{"compound": "PrYO3", "space_group": "Pnma", "method": "DFT-r2SCAN", "K0 [GPa]": 146}
{"compound": "α-titanium nitride iodide", "method": "r2SCAN+rVV10", "K0 [GPa]": 48}
{"compound": "MgAl(HPO4)(PO4)·2H2O", "space_group": "P21", "method": "DFT-r2SCAN", "K0 [GPa]": 44}
{"compound": "NaLi2Sb", "space_group": "Fm-3m", "method": "r2SCAN+rVV10", "K0 [GPa]": 32}